According to LAK on r2SCAN geometries, bulk SnO2 (P42/mnm) in which V substitutes for 4.17 mol% of the Sn (dopant density 1.1×10²¹ cm⁻³) (periodically repeated neutral dopants, lattice constants fixed at the undoped r2SCAN values, no SOC) (remark: not checked against measurements) has a theoretical mean energy of the majority-spin V d level in the gap (above the valence band edge) of 0.78 eV, a theoretical bottom of the majority-spin V d level in the gap (above the valence band edge) of 0.78 eV, a theoretical top of the majority-spin V d level in the gap (above the valence band edge) of 0.79 eV, a filling of the majority-spin V d level in the gap of 100 % and a share on V of the majority-spin V d level in the gap of 82 %.